We ran rev-vdW-DF2//r2SCAN+rVV10 on the etch step *MoO + *F → MoOF(g) (the Mo is an adatom, and takes F from the terrace) on Mo(110) with its terrace covered by 0.9 F per nm² (periodic surface cell, 1.12 nm² in area) (remark: not checked against measurements) and found that its reaction energy (to the adsorbed products, before desorption) is -0.37 eV and its reaction energy (to the adsorbed product in its lowest form found) is -0.54 eV.
We ran r2SCAN+rVV10//rev-vdW-DF2 on the reaction Rh(C2H4)2(Cp)* → Rh(cyclo[CCHCHCHCH])(C2H4)2* + H* on Rh(211) precovered with 15.7 H per nm² (slab area 1.78 × 10⁻¹⁴ cm² per cell) (remark: the same calculation in rev-vdW-DF2 missed its lab check on clean surfaces' barriers; any barrier to entering the layer is left out; the slab's lower magnetic state isn't used) and found that its energy of the transition state relative to the gas-phase reactant is -0.68 eV.
We ran transition-state theory on optB88-vdW//r2SCAN+rVV10 on the reaction O-H* + Ru(chd)(CO)3 → O-Ru(CO)3(chd·H)* (Ru(chd)(CO)3 = tricarbonyl(1,3-cyclohexadiene)ruthenium) at a full inhibitor layer of bis(dimethylamino)dimethylsilane (bound by SiMe2(NMe2)2 + H* → SiC4H12N* + C2H7N; 2.1 per nm²), less one molecule per cell, on OH-terminated amorphous SiO2 (4.1 OH nm⁻²) (at a gas pressure of 10 Pa, in a 1.45 nm² simulation cell) (remark: not checked against measurements; an unconfirmed saddle; one patch of a glass that a learned potential made; the product can fall back, so it assumes a further step that takes 1 s; the reference layer relaxed to a lower form; the slab has a lower form; with estimated vibrations) and found that its log10 of the net rate per site in s⁻¹, ignoring competing reactions (150 °C) is -11.4, its log10 of the net rate per site in s⁻¹, ignoring competing reactions (250 °C) is -12.2 and its log10 of the net rate per site in s⁻¹, ignoring competing reactions (350 °C) is -12.7.
We ran RPBE on an ordered alloy with As substituting for 1 of 8 N atoms in AlN (P6_3mc) (B4 parent lattice, cell formula Al8N7As, cell symmetry P3m1, total charge 0, tensile axis [0001], uniaxial stress conditions) and found that its true tensile stress (at 1% tensile strain) is 2.72 GPa, its true tensile stress (at 2.5% tensile strain) is 6.77 GPa, its true tensile stress (at 5% tensile strain) is 13.2 GPa, its true tensile stress (at 7.5% tensile strain) is 18.8 GPa, its true tensile stress (at 8.8% tensile strain) is 21.0 GPa and its true tensile stress (at 10% tensile strain) is 22.8 GPa.
When the P_i defect in 4H-SiC (4H structure, charge state +1, electron-phonon scattering not included, defect density 1e20 cm^-3) is calculated with r2SCAN + T-matrix and Boltzmann transport (remark: this method missed its lab check on dopants that give free carriers; the defect's scattering is probably a little low), the mean phonon-defect scattering rate from the force-constant change alone (2 THz) is 0.86 ns⁻¹, the mean phonon-defect scattering rate from the force-constant change alone (3 THz) is 5.7 ns⁻¹, the mean phonon-defect scattering rate from the force-constant change alone (4 THz) is 26 ns⁻¹, the mean phonon-defect scattering rate from the force-constant change alone (6 THz) is 190 ns⁻¹, the mean phonon-defect scattering rate from the force-constant change alone (8 THz) is 180 ns⁻¹ and the mean phonon-defect scattering rate from the force-constant change alone (12 THz) is 150 ns⁻¹.
We ran PBE0-D3(BJ)//ωB97X-D3(BJ) on the gas-phase dissociative ionization e⁻ + NEt3 → NEt2⁺ (rearranged) + C2H5 + 2 e⁻ (parent molecule: triethylamine) and found that its thermochemical threshold energy at 0 K is 8.13 eV.
We ran scalar-relativistic LDA on a free pair of neutral oxygen and ruthenium atoms (pair energy minus the sum of the isolated-atom energies, lowest state found) (remark: not checked against measurements) and found that its interaction energy (0.15 Å apart) is 11489.9 eV, its interaction energy (0.2 Å apart) is 6720.1 eV, its interaction energy (0.25 Å apart) is 4195.7 eV, its interaction energy (0.3 Å apart) is 2731.2 eV, its interaction energy (0.35 Å apart) is 1852.7 eV and its interaction energy (0.4 Å apart) is 1306.3 eV.
When the band of the twist of SiH2 bonded to two Ge (one mode per cell) at the reacting site after the step SiH2(g) → SiH2* (at neighbouring atoms of two dimers in one row (bare Ge and bare Ge)) on clean Si(001)-2×1 (2.4 nm² cell) is calculated with rev-vdW-DF2 (remark: not checked against measurements; the product may have lower forms), the infrared intensity (per cell, field normal to the surface) is 0.0 km/mol.
When an In atom (neighbours O at 2.10, 2.19, 2.21 and 2.24 Å; nearest metal Zn at 3.06 Å; 2.08 Å from the defect) with the most spin in its sphere at an O vacancy (charge +1; the missing O was bonded to 2 In and 1 Ga; nearest metals In at 2.1 Å, Ga at 2.5 Å, In at 2.6 Å, Zn at 3.1 Å and In at 4.0 Å) in amorphous In-Ga-Zn oxide (In:Ga:Zn = 1:1:2) is calculated with r2SCAN (remark: not checked against measurements; a learned potential made the glass; this method's Ga and In couplings were 30 to 70% too small in two measured radicals; the isotropic part lacks core polarization; this form is never the stable one in HSE06), the isotropic ¹¹⁵In hyperfine coupling is 4756 MHz, the principal ¹¹⁵In hyperfine value (smallest in size) is 4678 MHz, the principal ¹¹⁵In hyperfine value (middle in size) is 4688 MHz and the principal ¹¹⁵In hyperfine value (largest in size) is 4903 MHz.
When the gas-phase reaction Si(nPr)(OMe)3 + HF → Si(nPr)F(OMe)2 + MeOH is calculated with PBE0-D3(BJ), the magnitude of the transition state's imaginary frequency is 420 cm-1, the F-H distance in the transition state (breaking bond) is 1.294 Å, the Si-O distance in the transition state (breaking bond) is 1.791 Å, the O-H distance in the transition state (forming bond) is 1.076 Å and the Si-F distance in the transition state (forming bond) is 2.046 Å.
When a Ga atom (bonded to 4 O at 1.80 to 1.89 Å) in amorphous InGaZnO4 (cooled at 3 K/ps) (defect-free, quenched sample 5) is calculated with HSE06 on r2SCAN geometries (remark: such values missed their lab check; a learned potential made the glass), the quadrupole coupling C_Q of ⁷¹Ga is 17.1 MHz.
When polar orthorhombic (Pca21) Hf0.5Zr0.5O2 with Ca on 6.25% of the cation sites and compensating vacancies on 3.12% of the O sites ((001) film at +2% biaxial strain, one quasi-random Hf15Zr15Ca2O62 cell) is calculated with r2SCAN+rVV10 (remark: not checked against measurements), the mean static permittivity (at fixed strain) is 24.9, the static permittivity normal to the film (at fixed strain) is 26.6, the mean optical permittivity is 4.75, the static permittivity along the long axis a (at fixed strain) is 21.3, the static permittivity along b (at fixed strain) is 26.7 and the static permittivity along the polar axis c (at fixed strain) is 26.6.